formula & symmetry & functional & result \\
\hline
In3Rh2Y3 & P-62m, hexagonal & r²SCAN & mean Y Bader volume 15.7 Å³; mean Rh Bader volume 25.7 Å³; mean In Bader volume 27.9 Å³ \\
Ga2Sn & I4/mmm, tetragonal & r²SCAN & mean Ga Bader volume 19.3 Å³; mean Sn Bader volume 24.9 Å³ \\
C15H11BrO & P-1, triclinic & r2SCAN+rVV10 & mean C Bader volume 10.7 Å³; mean H Bader volume 6.2 Å³; mean O Bader volume 17.9 Å³; mean Br Bader volume 35.4 Å³ \\
C16H14F3NO3 & P-1, triclinic & r2SCAN+rVV10 & mean C Bader volume 8.9 Å³; mean H Bader volume 6.2 Å³; mean O Bader volume 13.5 Å³; mean N Bader volume 11.0 Å³; mean F Bader volume 15.4 Å³ \\
C12H8AgF3N2O4S & P-1, triclinic & r2SCAN+rVV10 & mean F Bader volume 15.1 Å³ \\
Ni5RuTi6 & C2/m, monoclinic & r²SCAN & mean Ti Bader volume 10.1 Å³; mean Ni Bader volume 16.4 Å³; mean Ru Bader volume 20.6 Å³ \\
Au2Br6Mn & C2/c, monoclinic & r2SCAN+U+rVV10 & mean Mn Bader volume 12.7 Å³; mean Au Bader volume 22.9 Å³; mean Br Bader volume 32.3 Å³ \\
SrIr6SiSb3 & P-6m2 & r²SCAN & mean Sr Bader volume 16.5 Å³; mean Ir Bader volume 19.2 Å³; mean Si Bader volume 7.6 Å³; mean Sb Bader volume 18.2 Å³ \\
CaAgZn2F8 & I-4m2 & r²SCAN & mean Ag Bader volume 14.4 Å³; mean Ca Bader volume 11.1 Å³; mean Zn Bader volume 11.7 Å³; mean F Bader volume 15.3 Å³ \\
La5SSe5 & C2/m, monoclinic & r2SCAN+rVV10 & mean La Bader volume 22.9 Å³; mean Se Bader volume 36.5 Å³; mean S Bader volume 29.4 Å³ \\
AuBiYb & P63mc, hexagonal & r2SCAN+rVV10 & mean Yb Bader volume 17.6 Å³; mean Au Bader volume 27.7 Å³; mean Bi Bader volume 30.6 Å³ \\
BaAg6In4 & P-6 & r²SCAN & mean Ba Bader volume 28.2 Å³; mean Ag Bader volume 21.6 Å³; mean In Bader volume 22.9 Å³ \\